Crystal  Symmetry  System  Method  Remark  Result
BaCu$_4$Se$_3$  No. 63  biaxially strained by -1.5% in the (100) plane  DFT-PBEsol  -  density of states N(E) averaged over approximately E$_F$ ± 0.4 eV 0.083 states/eV per atom; energy relative to the unstrained structure 2.953 meV per atom; ⟨σ$_∥$⟩ (tension positive) -1.616 GPa
NbPdSi  Pnma  +2.4% biaxial strain in the (010) plane  DFT-PBEsol  -  density of states N(E) averaged over approximately E$_F$ ± 0.4 eV 0.555 states/eV per atom; energy relative to the unstrained structure 11.39 meV per atom; ⟨σ$_∥$⟩ (tension positive) 4.776 GPa
Si7C5Ge2  R3m  -  BEEF-vdW  -  density of states N(E) averaged over approximately E$_F$ ± 0.4 eV 0.185 states/eV per atom
SnMo$_2$S$_8$  No. 164  -  DFT (LDA)  -  density of states N(E) averaged over approximately E$_F$ ± 0.4 eV 0.518 states/eV per atom
MnFeAu$_4$Pd$_3$  No. 2  P-1-ordered, unlike-pair fraction 100%  DFT-HSE06  -  density of states N(E) averaged over approximately E$_F$ ± 0.4 eV 0.294 states/eV per atom; spin polarization P close to the Fermi level -17.27 %; largest single-site spin moment (m$_{max}$) 4.515 μB
V$_2$GeO$_6$  No. 12  spin-paired calculation  DFT-r2SCAN  doubtful: the average over energy may be far from the value at the Fermi level itself, and can even change the other way  density of states N(E) averaged over approximately E$_F$ ± 0.4 eV 0.652 states/eV per atom
Ti$_7$Mo$_6$  No. 166  biaxially strained by +0.75% in the (0001) plane  DFT-PBEsol  -  density of states N(E) averaged over approximately E$_F$ ± 0.4 eV 1.093 states/eV per atom; energy relative to the unstrained structure 1.495 meV per atom; ⟨σ$_∥$⟩ (tension positive) 2.255 GPa
InB$_5$P$_3$As$_3$  No. 8  +4.5% shear deformation between [100] and [010]  DFT-r2SCAN  -  density of states N(E) averaged over approximately E$_F$ ± 0.4 eV 0.112 states/eV per atom; energy relative to the unstrained structure 8.112 meV per atom; shearing stress 3.936 GPa